Q: What does DFT-HSE06 give for Co1 Ni1 Pt1 Sc3 (I4/mmm) (remark: doubtful)?
A: The excess enthalpy over a mechanical mixture of P4/mmm Sc3CoNi2 and P4/mmm Sc3CoPt2 is -20.57 meV per atom.

Task: estimate the HISS result for Co2 Ni1 Pt3 Sc6 (I4mm) (remark: doubtful).
Answer: excess enthalpy over a mechanical mixture of P4/mmm Sc3CoNi2 and P4/mmm Sc3CoPt2 -15.53 meV per atom